Simulation summary

compound	system	functional	remark	infrared band strength per cell for out-of-plane polarisation [km/mol]
β-Si3N4(0001) with NH2 and NH coverages of 6.0 and 6.0 nm⁻²	band of the bend of CH bonded to two C and Hf (mixed with the C-C stretch of CH bonded to two C and Hf; the 2nd highest in wavenumber of 5 such; 3 modes per cell) at the reacting site after the step N-H* + Hf(MeCp)2Me(OMe) → N-Hf(MeCp)2(OMe)* + CH4, supercell cross-section 1.5 nm²	rev-vdW-DF2	not checked against measurements; the product may have lower forms	1.0